Calculated properties

When Ti incorporated on the Si sublattice (Ti_Si) in hexagonal Hf5Si3 (P6_3/mcm) (1-in-12 replacement) is calculated with optB88-vdW (remark: doubtful: it includes the strain energy of another functional's geometry), the substitution energy is 2.65 eV.
We ran HSE on As substituting for O (site 2 of 2) in Pb3O4 (P42/mbc) (1 in 16) (remark: doubtful: it includes the strain energy of another functional's geometry) and found that its substitution energy is 3.96 eV.
When Pt incorporated on the Au sublattice (Pt_Au) (next to 6 Au, 6 La and 2 Sr) in monoclinic SrLa5Au6 (C2/m) (1-in-18 replacement) is calculated with HSE, the substitution energy is -0.66 eV.
We ran r²SCAN+D3(BJ)-ATM on Ag incorporated on the Sr sublattice (Ag_Sr) in tetragonal Sr2SnO4 (distrontium stannate) (P4_2/ncm) (1-in-8 replacement) and found that its substitution energy is 7.40 eV.
When Hg incorporated on the Al sublattice (Hg_Al) (site 2 of 2) in monoclinic In3Al2As2Sb3 (Cm) (1-in-6 replacement) is calculated with LDA (remark: doubtful: it includes the strain energy of another functional's geometry), the substitution energy is 0.67 eV.
When Na substituting for Ca in Ca3TlN (Pm-3m) (1 in 24) is calculated with r²SCAN+SOC (remark: doubtful: it includes the strain energy of another functional's geometry), the substitution energy is 1.51 eV.
We ran GGA-PBEsol on Pd substituting for Au in AuAg2 (Immm) (1 in 9) and found that its substitution energy is -0.17 eV.
We ran SCAN+rVV10 on Bi incorporated on the Te sublattice (Bi_Te) (site 2 of 4) in tetragonal ordered HgSe0.125Te0.875 (P-42m) (1-in-14 replacement) and found that its substitution energy is 0.87 eV.
We ran BEEF-vdW on Mn incorporated on the Sn sublattice (Mn_Sn) in tetragonal Pd5SnSe (P4/mmm) (1-in-4 replacement) (remark: doubtful: it includes the strain energy of another functional's geometry) and found that its substitution energy is 0.50 eV.
We ran rVV10 on Hf incorporated on the Sn sublattice (Hf_Sn) in trigonal ZrSnS2Se2 (P-3m1) (1-in-4 replacement) and found that its substitution energy is -3.06 eV.
We ran r²SCAN+D3(BJ) on Br incorporated on the Se sublattice (Br_Se) (site 2 of 4) in monoclinic Ta7Se12 (C2/m) (1-in-24 replacement) and found that its substitution energy is 0.70 eV.
When Si incorporated on the Hg sublattice (Si_Hg) in beta-mercury(II) sulfide (1-in-27 replacement) is calculated with r²SCAN (remark: doubtful), the substitution energy is -0.06 eV.
When Zn substituting for Co in NbCo4Cu (F-43m) (1 in 16) is calculated with r²SCAN+rVV10, the substitution energy is 0.08 eV.
We ran vdW-DF-cx on Pb substituting for In (site 1 of 2) in Ca2In3 (Fdd2) (1 in 18) (remark: doubtful: it includes the strain energy of another functional's geometry) and found that its substitution energy is -0.02 eV.
When Co substituting for Pt in Pt2PdAl (P4/mbm) (1 in 16) is calculated with BEEF-vdW (remark: doubtful: it includes the strain energy of another functional's geometry), the substitution energy is 0.67 eV.
When Zn incorporated on the Au sublattice (Zn_Au) in tetragonal Ba2CaAu (P4/mmm) (1-in-8 replacement) is calculated with r²SCAN+SOC, the substitution energy is 1.23 eV.
When Ag substituting for Si in wadsleyite (Mg2SiO4) (Imma) (1 in 8) is calculated with r²SCAN, the substitution energy is 11.99 eV.
When Sn substituting for Cu in CaCuO2 (P4/mmm) (1 in 8) is calculated with GGA-PBEsol (remark: doubtful), the substitution energy is -0.52 eV.
We ran MACE-MPA-0 (machine-learned potential) on Al incorporated on the Sn sublattice (Al_Sn) in rhombohedral TiSn3S7Se (R3m) (1-in-6 replacement) and found that its substitution energy is -0.88 eV.
We ran r²SCAN on Y substituting for Ca in CaAg2 (Imma) (1 in 8) and found that its substitution energy is 0.10 eV.
We ran r²SCAN+SOC on Ru incorporated on the Sb sublattice (Ru_Sb) in orthorhombic In4N2PSb (Amm2) (1-in-4 replacement) (remark: doubtful: it includes the strain energy of another functional's geometry) and found that its substitution energy is 0.08 eV.
When S incorporated on the O sublattice (S_O) (next to 2 Ir) in pyrochlore iridate Y2Ir2O7 (1-in-28 replacement) is calculated with GGA-PBEsol, the substitution energy is 3.02 eV.
When Sn incorporated on the Al sublattice (Sn_Al) in monoclinic LaNiAl (P2_1/c) (1-in-8 replacement) is calculated with r²SCAN+SOC (remark: doubtful: it includes the strain energy of another functional's geometry), the substitution energy is -0.40 eV.
When Au incorporated on the Ag sublattice (Au_Ag) in cubic AgBC4N4 (silver tetracyanoborate) (P-43m) (1-in-4 replacement) is calculated with GGA-PBEsol, the substitution energy is 0.94 eV.
When Ga incorporated on the Zn sublattice (Ga_Zn) in tetragonal HfPd9Zn2 (P4/mmm) (1-in-4 replacement) is calculated with HSE, the substitution energy is -0.84 eV.
When Mn incorporated on the Ti sublattice (Mn_Ti) (next to 1 Al, 12 Fe and 3 Ti) in trigonal Ti3Fe8Al (P3m1) (1-in-9 replacement) is calculated with optPBE-vdW (remark: doubtful: it includes the strain energy of another functional's geometry), the substitution energy is 1.23 eV.
We ran r²SCAN+rVV10 on Hf substituting for Sc in ScBiO4 (Cmmm) (1 in 4) and found that its substitution energy is -1.22 eV.
When Ir incorporated on the W sublattice (Ir_W) in monoclinic WB (tungsten monoboride) (C2/c) (1-in-14 replacement) is calculated with GGA-PBEsol, the substitution energy is 1.45 eV.
When Pt substituting for Au (5-fold site) in La2PdAu3Ge4 (P4mm) (1 in 12) is calculated with HSE (remark: doubtful: it includes the strain energy of another functional's geometry), the substitution energy is -1.43 eV.
We ran SevenNet-l3i5 (machine-learned potential) on a substitutional Au impurity (Au_Ge) (site 1 of 2) in tetragonal Ge (germanium) (P4_32_12) (1-in-48 replacement) and found that its substitution energy is 0.39 eV.
We ran GGA-PBEsol on Au substituting for Hg in YHg3 (P63/mmc) (1 in 18) and found that its substitution energy is -0.24 eV.
We ran TPSS on Re incorporated on the Ga sublattice (Re_Ga) in chalcopyrite copper thiogallate (1-in-8 replacement) (remark: doubtful: it includes the strain energy of another functional's geometry) and found that its substitution energy is 3.38 eV.